DFT results

| compound | case | theory | remark | result |
|---|---|---|---|---|
| reaction Ni(dmap)2* → Ni(CH3N(CH3)CHCH(CH3)O)(dmap)* + H* on Ni/Si-terminated NiSi(111) precovered with 2.6 N(CH3)2 per nm² | 1.54 nm² cell, dmap: 1-dimethylamino-2-propoxide | harmonic transition-state theory on rev-vdW-DF2 | this method missed its lab check on clean surfaces' barriers; the layer rearranges into a higher form than its reference, and a lower one may exist; may be too fast, as any rise to the separated fragments isn't counted | log10 of the forward rate constant in s⁻¹ at 200 °C -7.5; log10 of the forward rate constant in s⁻¹ at 300 °C -3.9; log10 of the forward rate constant in s⁻¹ at 400 °C -1.3 |
| reaction Mo(C6H6)(CO)3* → Mo(cyclo[CCHCHCHCHCH])(CO)3* + H* on Mo(110) precovered with 11.4 H per nm² | slab area 1.75 × 10⁻¹⁴ cm² per cell | harmonic transition-state theory on RPBE//rev-vdW-DF2 | the barrier may be too high, as the path starts above the reactants' lowest state; may be too fast, as any rise to the separated fragments isn't counted | log10 of the forward rate constant in s⁻¹ at 200 °C -9.5; log10 of the forward rate constant in s⁻¹ at 300 °C -5.4; log10 of the forward rate constant in s⁻¹ at 400 °C -2.4; decadic logarithm of the reactive sticking coefficient at 300 °C in the absence of blocking by the layer -10.6 |
| reaction Co(tmeda)Cl2* → Co(CH3N(CH3)CH2CHN(CH3)CH3)Cl2* + H* on Si-terminated CoSi2(111) precovered with 5.4 CH3 per nm² | 1.49 nm² cell, tmeda: tetramethylethylenediamine | harmonic transition-state theory on r2SCAN+rVV10//rev-vdW-DF2 | the same calculation in rev-vdW-DF2 missed its lab check on clean surfaces' barriers; the surface itself rearranges; only an estimate, as no saddle converged; may be too fast, as any rise to the separated fragments isn't counted | log10 of the forward rate constant in s⁻¹ at 200 °C -2.8; log10 of the forward rate constant in s⁻¹ at 300 °C -0.2; log10 of the forward rate constant in s⁻¹ at 400 °C 1.7 |
| reaction Ir(Me-amd)(CO)2* → Ir(CO)2* + Me-amd* on Ir(111) precovered with 5.6 NH per nm² | 1.61 nm² cell, Me-amd: N,N'-dimethylacetamidinate | harmonic transition-state theory on rev-vdW-DF2 | this method missed its lab check on clean surfaces' barriers; the layer has a lower arrangement that the search missed; the layer rearranges into a higher form than its reference, and a lower one may exist; the search may have missed a lower arrangement of the layer; may be too fast, as any rise to the separated fragments isn't counted | log10 of the forward rate constant in s⁻¹ at 200 °C 9.7; log10 of the forward rate constant in s⁻¹ at 300 °C 10.4; log10 of the forward rate constant in s⁻¹ at 400 °C 10.9; decadic logarithm of the reactive sticking coefficient at 300 °C in the absence of blocking by the layer 0.0 |
| the reaction Al(Me-amd)* → Al* + Me-amd* on Cu(111) | Me-amd: N,N'-dimethylacetamidinate | harmonic transition-state theory on rev-vdW-DF2 | this method missed its lab check on barriers; DFT didn't follow the whole path | log10 of the forward rate constant in s⁻¹ at 200 °C -4.6; log10 of the forward rate constant in s⁻¹ at 300 °C -1.8; log10 of the forward rate constant in s⁻¹ at 400 °C 0.1; log10 of the reverse reaction rate per site in s⁻¹ at unit coverages and 300 °C 11.7 |
| the reaction CHCHCCHC* → CHCHCCH* + C* on Rh(100) | - | harmonic transition-state theory on r2SCAN+rVV10//rev-vdW-DF2 | the same calculation in rev-vdW-DF2 missed its lab check on barriers | log10 of the forward rate constant in s⁻¹ at 200 °C 3.2; log10 of the forward rate constant in s⁻¹ at 300 °C 4.9; log10 of the forward rate constant in s⁻¹ at 400 °C 6.2; log10 of the reverse reaction rate per site in s⁻¹ at unit coverages and 300 °C -4.5 |
| reaction Ru(C6H6)(chd)* → Ru(chd)* + C6H6* on Ru(10-15) precovered with 1.2 chd per nm² | 1.69 nm² cell, chd: 1,3-cyclohexadiene | harmonic transition-state theory on rev-vdW-DF2 | this method missed its lab check on clean surfaces' barriers; an adsorbate's ring lies on the surface, and has nearly left its metal; DFT didn't follow the whole path; may be too fast, as any rise to the separated fragments isn't counted | log10 of the forward rate constant in s⁻¹ at 200 °C 10.4; log10 of the forward rate constant in s⁻¹ at 300 °C 10.8; log10 of the forward rate constant in s⁻¹ at 400 °C 11.1 |
| CH3NH2(a) → CH3NH(a) + H(a) on Ti5Si3(0001)-Si/Ti | - | harmonic transition-state theory on RPBE//rev-vdW-DF2 | the program warned about an electronic state | log10 of the forward rate constant in s⁻¹ at 200 °C 3.6; log10 of the forward rate constant in s⁻¹ at 300 °C 5.2; log10 of the forward rate constant in s⁻¹ at 400 °C 6.3; log10 of the reverse reaction rate per site in s⁻¹ at unit coverages and 300 °C -6.7; log10 of the reactive sticking coefficient at 300 °C -4.5 |
| reaction Ni(CH2CHCH2)(Cp)* → Ni(Cp)* + CH2CHCH2* on Si-terminated NiSi2(111) precovered with 15.6 Ni per nm² | slab area 1.15 × 10⁻¹⁴ cm² per cell | harmonic transition-state theory on r2SCAN+rVV10//rev-vdW-DF2 | the same calculation in rev-vdW-DF2 missed its lab check on clean surfaces' barriers; DFT didn't follow the whole path | log10 of the forward rate constant in s⁻¹ at 200 °C 4.4; log10 of the forward rate constant in s⁻¹ at 300 °C 6.0; log10 of the forward rate constant in s⁻¹ at 400 °C 7.1; log10 of the reverse reaction rate per site in s⁻¹ at unit coverages and 300 °C 3.0; log10 of the reactive sticking coefficient at 300 °C 0.0 |
| reaction Cu(hfac)* → Cu(CF3C(O)CC(CF3)O)* + H* on Al/Cu-terminated θ-CuAl2(101) | hfac: hexafluoroacetylacetonate | harmonic transition-state theory on r2SCAN+rVV10//rev-vdW-DF2 | the same calculation in rev-vdW-DF2 missed its lab check on barriers; the barrier may be too low, as DFT didn't follow the whole path | log10 of the forward rate constant in s⁻¹ at 200 °C -4.9; log10 of the forward rate constant in s⁻¹ at 300 °C -1.7; log10 of the forward rate constant in s⁻¹ at 400 °C 0.7; log10 of the reverse reaction rate per site in s⁻¹ at unit coverages and 300 °C 0.8 |
| CH3O* → CH3* + O* on Si-terminated HfSi(210) (b < c < a) | - | harmonic transition-state theory on r2SCAN+rVV10//rev-vdW-DF2 | the same calculation in rev-vdW-DF2 missed its lab check on barriers; a structure isn't fully relaxed | log10 of the forward rate constant in s⁻¹ at 200 °C -0.2; log10 of the forward rate constant in s⁻¹ at 300 °C 2.1; log10 of the forward rate constant in s⁻¹ at 400 °C 3.7; log10 of the reverse reaction rate per site in s⁻¹ at unit coverages and 300 °C -6.1 |
| reaction Al(EtCp)Cl* → AlCl* + (EtCp)* on Al/Co-terminated CoAl(110) | - | harmonic transition-state theory on r2SCAN+rVV10//rev-vdW-DF2 | the same calculation in rev-vdW-DF2 missed its lab check on barriers; an adsorbate's ring lies on the surface, and has nearly left its metal; the slab's lower magnetic state isn't used | log10 of the forward rate constant in s⁻¹ at 200 °C 5.8; log10 of the forward rate constant in s⁻¹ at 300 °C 7.1; log10 of the forward rate constant in s⁻¹ at 400 °C 8.0 |
| reaction Mo(C6H6)2* → Mo(cyclo[CCHCHCHCHCH])(C6H6)* + H* on Si-terminated tetragonal MoSi2(112) precovered with 19.4 Mo per nm² | slab area 1.65 × 10⁻¹⁴ cm² per cell | harmonic transition-state theory on rev-vdW-DF2 | this method missed its lab check on clean surfaces' barriers; the surface itself rearranges; an adsorbed state may be short-lived; the barrier may be far too high, as the path may not begin at the reactant's lowest pose; may be too fast, as any rise to the separated fragments isn't counted | log10 of the forward rate constant in s⁻¹ at 200 °C -1.8; log10 of the forward rate constant in s⁻¹ at 300 °C 0.9; log10 of the forward rate constant in s⁻¹ at 400 °C 2.8 |
| the reaction HfCp(NH)* + H* → Hf(NH)* + CpH* on Hf/N-terminated HfN(100) | - | harmonic transition-state theory on r2SCAN+rVV10//rev-vdW-DF2 | the same calculation in rev-vdW-DF2 missed its lab check on barriers; the saddle is only one stage's, and another may be higher; DFT didn't follow the whole path | log10 of the forward rate constant in site⁻¹ s⁻¹ at 200 °C and unit coverages -10.4; log10 of the forward rate constant in site⁻¹ s⁻¹ at 300 °C and unit coverages -6.5; log10 of the forward rate constant in site⁻¹ s⁻¹ at 400 °C and unit coverages -3.7; log10 of the reverse reaction rate per site in s⁻¹ at unit coverages and 300 °C 9.8 |
| surface reaction SiH3N(CH3)2_ad → SiH2N(CH3)2_ad + H_ad on Si-terminated TaSi2(10-12) in the presence of 15.7 coadsorbed F per nm² | slab area 1.53 × 10⁻¹⁴ cm² per cell | harmonic transition-state theory on r2SCAN+rVV10//rev-vdW-DF2 | the same calculation in rev-vdW-DF2 missed its lab check on clean surfaces' barriers; the surface itself rearranges; the layer rearranges into a lower form than its reference; it may split as it lands; the layer has a lower arrangement that the search missed; the barrier may be too high, as the path starts above the reactants' lowest state; counts from the reactant's rearranged layer; the top may be too high, as its layer is in a higher form than the reactant's; the search may have missed a lower arrangement of the layer; may include a further rebuilding of the surface; may be too fast, as any rise to the separated fragments isn't counted | log10 of the forward rate constant in s⁻¹ at 200 °C 4.1; log10 of the forward rate constant in s⁻¹ at 300 °C 5.6; log10 of the forward rate constant in s⁻¹ at 400 °C 6.6 |
| the reaction Ru(Me-amd)2(CO)2* → Ru(Me-amd)2(CO)* + CO* on Al-terminated RuAl(100) precovered with 14.9 Al per nm² | 1.61 nm² cell, Me-amd: N,N'-dimethylacetamidinate | harmonic transition-state theory on rev-vdW-DF2 | this method missed its lab check on clean surfaces' barriers; the surface itself rearranges; the saddle has no imaginary mode on a rigid slab; the layer is metastable; an earlier saddle may be higher; may be too fast, as any rise to the separated fragments isn't counted | log10 of the forward rate constant in s⁻¹ at 200 °C 3.3; log10 of the forward rate constant in s⁻¹ at 300 °C 4.7; log10 of the forward rate constant in s⁻¹ at 400 °C 5.8 |
| reaction AlI3* → AlI2* + I* on Al-terminated γ-TiAl(110) precovered with 8.8 CH3 per nm² | slab area 1.37 × 10⁻¹⁴ cm² per cell | harmonic transition-state theory on optB88-vdW//rev-vdW-DF2 | the same calculation in rev-vdW-DF2 missed its lab check on clean surfaces' barriers; the surface itself rearranges; an adsorbed state may be short-lived; it may split as it lands; the layer has a lower arrangement that the search missed; the barrier may be too high, as the path starts above the reactants' lowest state; the saddle has no imaginary mode on a rigid slab; the search may have missed a lower arrangement of the layer; may include a further rebuilding of the surface; the layer is metastable; may be too fast, as any rise to the separated fragments isn't counted | log10 of the forward rate constant in s⁻¹ at 200 °C 3.2; log10 of the forward rate constant in s⁻¹ at 300 °C 4.7; log10 of the forward rate constant in s⁻¹ at 400 °C 5.7 |
| the reaction AlH(CH3)2Cl* + NiCl* → Al(CH3)2Cl* + NiHCl* on Al-terminated Ni2Al3(10-11) | - | harmonic transition-state theory on rev-vdW-DF2 | this method missed its lab check on barriers; no saddle was found on the path | log10 of the forward rate constant in site⁻¹ s⁻¹ at 200 °C and unit coverages 9.2; log10 of the forward rate constant in site⁻¹ s⁻¹ at 300 °C and unit coverages 9.9; log10 of the forward rate constant in site⁻¹ s⁻¹ at 400 °C and unit coverages 10.4; log10 of the reverse reaction rate per site in s⁻¹ at unit coverages and 300 °C 10.7 |
| elementary step CH3CNH* + * → CH2CNH* + H* on Pt(111) | - | harmonic transition-state theory on r2SCAN+rVV10//rev-vdW-DF2 | the same calculation in rev-vdW-DF2 missed its lab check on barriers | log10 of the forward rate constant in s⁻¹ at 200 °C -0.2; log10 of the forward rate constant in s⁻¹ at 300 °C 2.0; log10 of the forward rate constant in s⁻¹ at 400 °C 3.5; log10 of the reverse reaction rate per site in s⁻¹ at unit coverages and 300 °C 4.6 |
| the reaction Mo(NH2)(PF3)3* → Mo(PF3)3* + NH2* on Mo/N-terminated β-Mo2N(001) | - | harmonic transition-state theory on optB88-vdW//rev-vdW-DF2 | the same calculation in rev-vdW-DF2 missed its lab check on barriers | log10 of the forward rate constant in s⁻¹ at 200 °C 2.7; log10 of the forward rate constant in s⁻¹ at 300 °C 4.6; log10 of the forward rate constant in s⁻¹ at 400 °C 5.9; log10 of the reverse reaction rate per site in s⁻¹ at unit coverages and 300 °C 9.6 |
| reaction Rh(CH2CHCH2)(CO)2* → Rh(CO)2* + CH2CHCH2* on the Al/Rh termination of RhAl(110) precovered by H at 7.9 per nm² | slab area 1.01 × 10⁻¹⁴ cm² per cell | harmonic transition-state theory on RPBE//rev-vdW-DF2 | the surface itself rearranges; the layer rearranges into a higher form than its reference, and a lower one may exist; may be too fast, as any rise to the separated fragments isn't counted | log10 of the forward rate constant in s⁻¹ at 200 °C -5.0; log10 of the forward rate constant in s⁻¹ at 300 °C -1.8; log10 of the forward rate constant in s⁻¹ at 400 °C 0.5; decadic logarithm of the reactive sticking coefficient at 300 °C in the absence of blocking by the layer -15.6 |
| reaction Ir(CH2CHCH2)(CH2CCH2)* → Ir(CH2CHCH2)* + CH2CCH2* on Si-terminated IrSi(011) (axes b < a < c) precovered with 15.3 Si per nm² | slab area 1.57 × 10⁻¹⁴ cm² per cell | harmonic transition-state theory on r2SCAN+rVV10//rev-vdW-DF2 | the same calculation in rev-vdW-DF2 missed its lab check on clean surfaces' barriers; the surface itself rearranges; the saddle has no imaginary mode on a rigid slab; the layer is metastable; the saddle is mainly another motion than the bond's breaking | log10 of the forward rate constant in s⁻¹ at 200 °C -1.0; log10 of the forward rate constant in s⁻¹ at 300 °C 1.4; log10 of the forward rate constant in s⁻¹ at 400 °C 3.1 |
| acetylacetonate deligation of adsorbed Al(acac)(CH3)2 to Al(CH3)2* + acac* on the Ni(111) surface | acac: acetylacetonate | harmonic transition-state theory on rev-vdW-DF2 | this method missed its lab check on barriers; a pose with a barely broken bond is lower; DFT didn't follow the whole path | log10 of the forward rate constant in s⁻¹ at 200 °C 5.6; log10 of the forward rate constant in s⁻¹ at 300 °C 7.0; log10 of the forward rate constant in s⁻¹ at 400 °C 8.0 |